Simulation summary

Task: estimate the derived from AMSET without the carriers' screening of phonons (r2SCAN's bands fitted to HSE06's, with spin-orbit coupling), and from the phonons' Boltzmann equation (r2SCAN) result for Bi3W2SbO12 [P1].
Answer: n-type zT_max at 900 K with κ_lat extrapolated from 300 K 0.231

Q: What does derived from AMSET without the carriers' screening of phonons (r2SCAN's bands fitted to HSE06's, with spin-orbit coupling), and from the phonons' Boltzmann equation (r2SCAN) give for STe4Zn5 [Imm2]?
A: The n-type zT_max at 900 K with κ_lat extrapolated from 300 K is 0.169.

Q: What does derived from AMSET without the carriers' screening of phonons (r2SCAN's bands fitted to HSE06's, with spin-orbit coupling), and from the phonons' Boltzmann equation (r2SCAN) give for AsGaSZn [R3m]?
A: The n-type zT_max at 900 K with κ_lat extrapolated from 300 K is 0.126.

Task: estimate the derived from AMSET without the carriers' screening of phonons (r2SCAN's bands fitted to HSE06's, with spin-orbit coupling), and from the phonons' Boltzmann equation (r2SCAN+rVV10) result for HgS2Zn [R3m].
Answer: n-type zT_max at 900 K with κ_lat extrapolated from 300 K 0.57